1. MnIr2Ge in Fm-3m, cell parameters taken from ZnIr2Ge: WC density of states within about 0.2 eV of the Fermi energy 0.632 states/eV per atom, average Fermi velocity 3.167 10⁵ m/s, spin polarization near the Fermi level 4.50 %, largest on-site spin moment 3.498 μ_B
2. Ga2AlP3 in Cm, biaxial ε_∥ = -1%, (010) plane: PBEsol+D3(BJ) direction-averaged hole mass m_h (harmonic mean) 0.320 mₑ
3. CaLaCo4As4 in P4/mmm: DFT (LDA) net spin moment 0.30 μ_B/atom
4. W3VS6Se2 in P3m1: HSEsol net spin moment 0.08 μ_B/atom
5. TiNi6Pb in P4/mmm, cell parameters taken from TiNi6Ge: DFT-PBEsol single-crystal elastic constant C33 389.8 GPa, single-crystal elastic constant C44 150.1 GPa, Poisson's ratio (Voigt–Reuss–Hill average) 0.322, longitudinal acoustic velocity (polycrystalline average) 6.300 km s⁻¹, v_t (polycrystal) 3.227 km s⁻¹, Debye characteristic temperature from elastic data 482.3 K
6. Ti5TaPt6 in Cmmm: PET-OMat-S (machine-learned potential) mean atomic volume 15.7 Å^3/atom
7. Ga2Sn4BiAs in Aem2, biaxial ε_∥ = +2.4%, (001) plane: DFT-PBEsol mean atomic volume 31.8 Å^3/atom
8. SrPdSn2 in Cmcm: HSEsol calculated band-gap energy 0.00 eV